DFT results

3C-carborundum, Ga atom occupying a Si lattice site, net spin 1 μB at charge 0 and 0 μB at charge -1 / DD-r2SCAN (remark: from an extrapolated curve; such values missed their lab check) / E(q = 0, R_eq of q = -1) − E(q = 0, R_eq of q = 0): 0.25 eV / S_HR in charge state 0, from the geometry of charge state -1: 4.7
HfZrO4 (space group Pc), Al on Zr's site next to interstitial H, net spin 0 μB at charge 0 and 1 μB at charge -1 / DD-r2SCAN (remark: one charge is never the lowest (negative U); from an extrapolated curve; such values missed their lab check) / E(q = -1, R_eq of q = 0) − E(q = -1, R_eq of q = -1): 1.00 eV / S_HR in charge state -1, from the geometry of charge state 0: 24
corundum (aluminum(III) oxide), C atom occupying an O lattice site complexed with a vacant O site, net spin 0 μB at charge +2 and 1 μB at charge +1, in a metastable form at charge +2 / HSE06 hybrid DFT (remark: a lower electronic state was found; such values missed their lab check) / E(q = +2, R_eq of q = +1) − E(q = +2, R_eq of q = +2): 1.41 eV / E(q = +1, R_eq of q = +2) − E(q = +1, R_eq of q = +1): 3.35 eV
diamond cubic Si (space group Fd-3m), In on Si's site next to interstitial Ni, net spin 1 μB at charge 0 and 0 μB at charge -1, in a metastable form at charge 0 / DD-r2SCAN (remark: depends on the cell's size; such values missed their lab check) / E(q = 0, R_eq of q = -1) − E(q = 0, R_eq of q = 0): 0.02 eV / S_HR in charge state 0, from the geometry of charge state -1: 0.94 / effective phonon energy at charge 0, 0/-1 configuration coordinate: 21 meV / E(q = -1, R_eq of q = 0) − E(q = -1, R_eq of q = -1): 0.03 eV / S_HR in charge state -1, from the geometry of charge state 0: 1.1 / effective phonon energy at charge -1, 0/-1 configuration coordinate: 23 meV
monoclinic HfO2 (space group P21/c), Si on Hf's site next to W on Hf's site, net spin 1 μB at charge +1 and 2 μB at charge 0, in a metastable form at charge +1 / r2SCAN meta-GGA (remark: such values missed their lab check) / E(q = +1, R_eq of q = 0) − E(q = +1, R_eq of q = +1): 0.83 eV / S_HR in charge state +1, from the geometry of charge state 0: 16 / effective phonon energy at charge +1, +1/0 configuration coordinate: 41 meV / E(q = 0, R_eq of q = +1) − E(q = 0, R_eq of q = 0): 0.85 eV / S_HR in charge state 0, from the geometry of charge state +1: 18 / effective phonon energy at charge 0, +1/0 configuration coordinate: 40 meV
indium gallium zinc oxide (space group P2/m), Mg atom occupying a Zn lattice site complexed with a vacant In site, with its cations ordered, on the In site with 6 O neighbours at a mean 2.19 Å, net spin 2 μB at charge -1 and 1 μB at charge -2 / HSE06 hybrid DFT (remark: the same atoms are lower as another defect; from an extrapolated curve; such values missed their lab check) / E(q = -1, R_eq of q = -2) − E(q = -1, R_eq of q = -1): 1.03 eV / S_HR in charge state -1, from the geometry of charge state -2: 32
anatase (titanium(IV) oxide), Cu atom occupying a Ti lattice site, net spin 3 μB at charge 0 and 2 μB at charge -1 / r2SCAN meta-GGA (remark: the same atoms are lower as another defect; from an extrapolated curve; such values missed their lab check) / E(q = 0, R_eq of q = -1) − E(q = 0, R_eq of q = 0): 0.69 eV / S_HR in charge state 0, from the geometry of charge state -1: 16
α-quartz SiO2 (space group P3221), Hf on Si's site next to interstitial Na, net spin 1 μB at charge 0 and 0 μB at charge -1 / DD-r2SCAN (remark: one charge is never the lowest (negative U); such values missed their lab check) / E(q = 0, R_eq of q = -1) − E(q = 0, R_eq of q = 0): 3.49 eV / E(q = -1, R_eq of q = 0) − E(q = -1, R_eq of q = -1): 2.87 eV